DFT results

| Compound | Case | Method | Remark | Result |
|---|---|---|---|---|
| O on C's site with added H near the interface of SiO2 on the polar faces of 4H-SiC | 4.2 Å into the 4H-SiC from interface 1, the Si face, (0001), of 4H-SiC against SiO2 | HSE | one site in one model; not checked against measurements | H binding energy at fixed charge state q = +2 (free-atom reference, positive = bound) -0.45 eV; H binding energy at fixed charge state q = +1 (free-atom reference, positive = bound) 2.38 eV; H binding energy at fixed charge state q = 0 (free-atom reference, positive = bound) 1.83 eV; binding energy of H relative to the gas-phase atom (Fermi energy at the valence-band maximum of 4H-SiC, positive if favourable) 0.92 eV; H binding energy Eb (free-atom reference, positive if bound, EF at 4H-SiC midgap) 2.16 eV; BE w.r.t. free H atom (positive = bound, EF at 4H-SiC CB edge) 2.03 eV |
| C_O accompanied by added H near the interface of an a-SiO2 layer on a-InGaZnO4 (model #2) | z = 1.7 Å into amorphous SiO2, with z = 0 at interface 1 | r²SCAN | one site in one model; includes a wider rearrangement of the stack; an unsure charge correction; not checked against measurements | Eb(H) at EF = midgap of a-InGaZnO4 (vs. free H atom, Eb > 0 means bound) 3.12 eV |
| C on O's site with added H near the interface of amorphous Al2O3 on β-Ga2O3(-201) | distance into β-Ga2O3 from interface 1: 3.4 Å | HISS | one site in one model; includes a wider rearrangement of the stack; an unsure charge correction; its depth differs with its charge; the passivant doesn't stay bonded at the defect; not checked against measurements | H binding energy at fixed charge state q = +4 (free-atom reference, positive = bound) 1.62 eV; binding energy (positive if bound) relative to a free H atom (Fermi level at the VBM of β-Ga2O3) 5.43 eV; binding energy (positive if bound) relative to a free H atom (Fermi level at mid-gap of β-Ga2O3) 2.75 eV |
| N on Si's site with added H near the interface of nitrided SiO2 on Si(001) | 2.6 angstroms inside the silicon from interface 1 | HISS | one site in one model; includes a wider rearrangement of the stack; not checked against measurements | H binding energy at fixed charge state q = -1 (free-atom reference, positive = bound) 3.55 eV; H binding energy at fixed charge state q = -2 (free-atom reference, positive = bound) 3.21 eV; binding energy referenced to a single H atom in vacuum (n-type limit with EF at the Si CBM, positive for exothermic binding) 3.55 eV |